Ti2HfSiC4 (P3m1) / PBEsol+DMFT / largest persistent d-electron local moment in the paramagnet: 0.042 μB / max. d-shell μ_inst: 1.477 μB
FeAl (Imma), +3% biaxial strain in the (001) plane / PBEsol+DMFT / largest persistent d-electron local moment in the paramagnet: 1.384 μB / max. d-shell μ_inst: 2.104 μB / quasiparticle mass renormalisation: 3.637
AlWTaTi (P4mm) / PBEsol+DMFT / largest persistent d-electron local moment in the paramagnet: 0.077 μB / max. d-shell μ_inst: 1.605 μB / quasiparticle mass renormalisation: 1.041
IrRhZnGa (F-43m) / PBEsol+DMFT / largest persistent d-electron local moment in the paramagnet: 0.025 μB / max. d-shell μ_inst: 1.129 μB / quasiparticle mass renormalisation: 1.050
Ir2MnGa (P4/mmm) / PBEsol+DMFT / largest persistent d-electron local moment in the paramagnet: 3.770 μB / max. d-shell μ_inst: 3.904 μB
Rh2Al3 (I4/mmm) / PBEsol+DMFT / largest persistent d-electron local moment in the paramagnet: 0.077 μB / max. d-shell μ_inst: 1.119 μB / quasiparticle mass renormalisation: 1.089
TiMoSSe3 (P3m1) / PBEsol+DMFT / largest persistent d-electron local moment in the paramagnet: 0.079 μB / max. d-shell μ_inst: 1.764 μB / quasiparticle mass renormalisation: 1.103
Rh3Si (P4/mmm) / PBEsol+DMFT / largest persistent d-electron local moment in the paramagnet: 0.346 μB / max. d-shell μ_inst: 1.312 μB / quasiparticle mass renormalisation: 1.311
MnCu4In (F-43m), +3% uniaxial strain along [110] / PBEsol+DMFT / largest persistent d-electron local moment in the paramagnet: 3.743 μB / max. d-shell μ_inst: 3.840 μB
Fe2Si (P-3m1), [0001]–[11-20] shear strain: +1.5% / PBEsol+DMFT / largest persistent d-electron local moment in the paramagnet: 2.299 μB / max. d-shell μ_inst: 2.572 μB
Sn3Ti2C5 (R3m) / PBEsol+DMFT / largest persistent d-electron local moment in the paramagnet: 0.027 μB / max. d-shell μ_inst: 1.470 μB
Co2TiP2 (P-3m1) / PBEsol+DMFT / largest persistent d-electron local moment in the paramagnet: 0.146 μB / max. d-shell μ_inst: 1.607 μB / quasiparticle mass renormalisation: 1.255